DFT results

At the SCAN+rVV10 level, Co1 Cu4 Ni5 (No. 123) (remark: doubtful) shows a spin polarisation near the Fermi level of -48.71 %.
According to DFT (PBEsol), Cr1 Pt6 W1 (No. 187) has a spin polarisation near the Fermi level of 31.02 %, a shear modulus (Hill average) of 96.94 GPa, a Young's modulus (Hill average) of 261.0 GPa, an elastic constant C11 of 450.4 GPa, an elastic constant C12 of 198.6 GPa and an elastic constant C13 of 205.6 GPa.
According to DFT (r2SCAN), Cu3 Ni5 (No. 166) (remark: doubtful) has a spin polarisation near the Fermi level of -65.49 %.
At the DFT (LDA) level, Co1 Y3 Zn2 (No. 123) shows a spin polarisation near the Fermi level of -12.02 % and a largest spin moment on one atom of 0.602 μB.